Computed values

| Compound | Space group | Case | Theory | Result |
|---|---|---|---|---|
| tetragonal TaAgZnIn | P4mm, #99 | - | hybrid DFT (HSE06) | electronic DOS in a window of about ±0.2 eV centered on the Fermi energy 0.279 states/eV per atom; mean carrier speed at the Fermi energy 6.127 10⁵ m/s; Voigt–Reuss–Hill shear modulus 50.52 GPa; VRH Young's modulus 132.7 GPa; elastic stiffness coefficient c11 220.1 GPa; elastic stiffness coefficient c12 60.87 GPa |
| BaMgPd2Ag2 | P-3m1 | - | AM05 | electronic DOS in a window of about ±0.2 eV centered on the Fermi energy 0.412 states/eV per atom |
| tetragonal LaCo2Ge2 | I4/mmm, #139 | - | HSE12 | electronic DOS in a window of about ±0.2 eV centered on the Fermi energy 0.228 states/eV per atom |
| orthorhombic chromium tetraboride | Immm, #71 | -0.8% biaxial strain in the (001) plane | DFT-LDA | electronic DOS in a window of about ±0.2 eV centered on the Fermi energy 0.101 states/eV per atom |